Compound & Symmetry & Functional & Result \\
\hline
Ba$_{4}$SrCaN$_{2}$Bi$_{2}$ & Cmmm & DFT-HSE06 & V/N 31.5 A^3/atom \\
Hf$_{4}$ZnGaN$_{2}$ & P$\bar{6}$m2 & PET-OMat-S (machine-learned potential) & formation energy per atom -1.07 eV atom⁻¹ \\